{"formula": "BiInO3", "sg": "#8", "xc": "HSE06 hybrid DFT", "mean distance from the In site to its 5 nearest neighbours [Å]": 2.119}